formula; space group; case; functional; remark; result
Co6W6B; Fd-3m, No. 227; -; DFT-PBE; -; lattice constant a 10.92 Å
AlIn3P2As2; Pmm2, No. 25; +3% (001) biaxial strain; GW (G0W0 from PBE); -; calculated smallest direct gap 0.700 eV
Mo2SbTe3; P3m1, No. 156; -; vdW-DF-C09; doubtful: it includes the strain energy of another functional's geometry; energy of formation 0.23 eV/atom
SnSi4C5; P3m1, No. 156; +1% (11-20) biaxial strain; MACE-MPA-0+D3(BJ) (machine-learned potential); -; lowest optical phonon at the zone centre (negative if imaginary) 93.59 cm⁻¹
α-trizinc diphosphide; P42/nmc, No. 137; +1.6% (001) biaxial strain, out-of-plane dimension fixed; DFT-PBE; doubtful: the gap is so narrow that the bands may be inverted; hole mass (harmonic mean over directions) 0.188 m_e
NbTaC2; Imma, No. 74; -; DFT (LDA); -; "density 11.40 g/cm³; mean distance to the nearest neighbour 2.209 Å; lattice constant a 6.261 Å; lattice constant b 8.855 Å; lattice constant c 6.261 Å"
Al2TeSe; -; nanosheet; GLLB-SC; -; calculated smallest direct gap 3.429 eV
Al2NP; R3m, No. 160; Pm chemical order, 50% hetero-pairs; PBE0; doubtful: it includes the strain energy of another functional's geometry; energy relative to the R3m order 0.007 meV/atom
Ga3AlO6; Cm, No. 8; -; DFT-PBE; -; energy of formation -2.12 eV/atom
VOF (vanadium(III) oxyfluoride); P21/c, No. 14; -; revTPSS; doubtful: it includes the strain energy of another functional's geometry; energy of formation -2.48 eV/atom
Y2Pt2AsSb; R3m; -; DFT-HSE06; -; calculated band gap 0.00 eV
ZnNi4Zr; F-43m, No. 216; uniaxially strained by -1.6% along [001]; DFT-PBEsol; -; "density of states within about 0.2 eV of the Fermi level 0.613 states/eV per atom; energy relative to the unstrained cell 1.844 meV/atom; uniaxial stress, positive in tension -2.651 GPa"